With vdW-DF-C09, we obtain for rhombohedral CrSb3S8 (space group #166) a net spin moment of 0.13 μB per atom.
Calculations on a substitutional Au impurity at the Nb site (site 2 of 2) in 1T''-NbTe2 (1 out of 9) with optB88-vdW yield a near-Fermi-level density of states (DOS, window half-width ≈ 0.4 eV) of 0.534 states/eV per atom.
Calculations on Y3IrPd2Al3 (space group P-62m) with GGA-PBEsol yield a lowest zone-centre optic mode frequency (negative when imaginary) of 89.23 cm^-1.
Calculations on monoclinic ruthenium oxide RuO2(100) (space group #12) (13.8 Å thin film) with r2SCAN+rVV10 yield a near-Fermi-level density of states (DOS, window half-width ≈ 0.2 eV) of 0.556 states/eV per atom.
With r²SCAN, we obtain for a (010) film of Fe2CoPt3 (about 11 Å thick ({110} on the underlying tetragonal axes)) a net spin moment of 1.63 μB per atom.
With r²SCAN, we obtain for orthorhombic intermetallic MgLa2Co2(010) (space group #71) (5.7 Å thin film) a near-Fermi-level density of states (DOS, window half-width ≈ 0.2 eV) of 0.727 states/eV per atom.
Calculations on a substitutional Ca impurity at the Sr site in tetragonal SrRh2B2N (space group #139) (1 out of 5) with GGA-PBEsol yield a near-Fermi-level density of states (DOS, window half-width ≈ 0.4 eV) of 0.294 states/eV per atom.
With GGA-PBEsol, we obtain for LiTaCoAl (space group F-43m) a mean atomic volume of 12.7 Å3/atom.
With r2SCAN+SOC, we obtain for a substitutional Cd impurity at the Al site in tetragonal platinum aluminum silicide Pt5AlSi (space group #123) (1 out of 4) a near-Fermi-level density of states (DOS, window half-width ≈ 0.4 eV) of 0.467 states/eV per atom.
Calculations on cubic intermetallic W3Cr(110) (space group #225) (4.4 Å thin film) with SCAN+rVV10 yield a WF of 4.70 eV.
Calculations on the (100) surface of V2MoO6 (space group P42/mnm) (7.0 Å film) with GGA-PBEsol yield a net spin moment of 0.15 μB per atom.
With r²SCAN, we obtain for cubic intermetallic ZrAu2Al(110) (space group #225) (7.0 Å thin film) a near-Fermi-level density of states (DOS, window half-width ≈ 0.2 eV) of 0.709 states/eV per atom.
Calculations on rhombohedral intermetallic Rh3Al4(0001) (space group #166) (6.7 Å thin film) with HSE (remark: doubtful: it includes the strain energy of another functional's geometry) yield an E_surf of 1.64 J m⁻².
With r²SCAN, we obtain for monoclinic yttrium silver silicide Y3Ag2Si4(010) (space group #12) (8.4 Å thin film) a WF of 3.62 eV.
With r²SCAN, we obtain for hexagonal intermetallic Sc3Pt2Ag3(10-10) (space group #189) (12.5 Å thin film) a near-Fermi-level density of states (DOS, window half-width ≈ 0.2 eV) of 0.619 states/eV per atom.
Calculations on Sb2STe2 (space group P2/m) with r2SCAN+D3(BJ) yield a calculated band-gap energy of 0.25 eV.
Calculations on a sheet of rhombohedral hafnium platinum sulfide HfPt2S6 (space group #148) (1 monolayer) with HISS+SOC yield a calculated minimum vertical band gap of 2.960 eV and a hole conductivity effective mass (directional harmonic mean) of 0.849 mₑ.
With r2SCAN+SOC, we obtain for the (100) surface of TiTa2W8 (space group C2/m) (15.6 Å film) a WF of 4.06 eV.
Calculations on a neutral Mg vacancy in MgHfNi4 (space group F-43m) (24-atom cell, from the pure elements) with r²SCAN yield a formation energy E_f of 1.66 eV.
With HSE, we obtain for monoclinic Be2Si2AsP3 (space group #6) a calculated band-gap energy of 0.63 eV.
With r2SCAN+SOC, we obtain for orthorhombic TlCO2H(001) (space group #52) (11.7 Å thin film) an electron affinity of 3.25 eV.
With MS1, we obtain for I substituting for S (site 2 of 2) in 4H-SnS2 (space group P63mc) (1 in 16) (remark: doubtful: it includes the strain energy of another functional's geometry) an energy of substitution of 0.78 eV.
With GGA-PBEsol, we obtain for tetragonal intermetallic Ca2CoIn8 (space group #123) a near-Fermi-level density of states (DOS, window half-width ≈ 0.4 eV) of 0.468 states/eV per atom.
Calculations on RhPdAgIn (space group F-43m) with GGA-PBEsol yield a C44 of 96.85 GPa, a Poisson's ratio (Hill) of 0.351, a longitudinal sound speed in the polycrystalline material of 4.611 km/s, a S-wave velocity of the polycrystalline material of 2.207 km/s and a Debye characteristic temperature from elastic data of 294.0 K.
Calculations on trigonal scandium zinc oxide Sc2Zn2O5 (space group #164) with r²SCAN yield a lattice constant a of 3.148 Å, a c of 12.14 Å, a mass per unit volume of 4.792 g/cm3, an average nearest-neighbour interatomic distance of 2.084 Å and a shortest interatomic distance of 1.975 Å.
With r2SCAN-L, we obtain for a (110) film of intermetallic TaNiGa (thickness of about 12 Å, with substitution of the outermost Ga by Sn) a WF of 4.07 eV.
With HISS, we obtain for tetragonal intermetallic Sr2MgZnBi4(100) (space group #119) (4.5 Å thin film) (remark: doubtful: it includes the strain energy of another functional's geometry) an E_surf of 0.42 J m⁻².
Calculations on orthorhombic barium silicide BaSi (space group #62) with r²SCAN yield a near-Fermi-level density of states (DOS, window half-width ≈ 0.2 eV) of 0.203 states/eV per atom.
With DD-r2SCANH, we obtain for ilmenite-type ZnTiO3 (space group R-3) a calculated widest band gap in the vicinity of the Fermi level of 5.358 eV and a calculated electronic gap between occupied and empty levels of 5.358 eV. As measured, it has a band gap of 3.1 eV.
Calculations on Ta2WMo3N4 (space group P4mm) with r²SCAN yield a near-Fermi-level density of states (DOS, window half-width ≈ 0.4 eV) of 0.290 states/eV per atom.
With GGA-PBEsol, we obtain for a substitutional Br impurity at the O site (site 3 of 9) in triclinic copper molybdenum oxide Cu3Mo2O9 (space group #2) (1 out of 18) (remark: doubtful: the cells may be in different spin or electronic states, so their differences needn't come from the stated change) a near-Fermi-level density of states (DOS, window half-width ≈ 0.4 eV) of 0.268 states/eV per atom, a spin polarization P close to the Fermi level of -21.56 %, a total magnetic moment per cell of 3 μ_B and a largest atomic spin magnetic moment of 0.457 μ_B.
With r2SCAN+SOC, we obtain for a substitutional In impurity at the Ga site in tetragonal intermetallic SrAu2ZnGa (space group #119) (1 out of 5) an energy of substitution of 0.11 eV.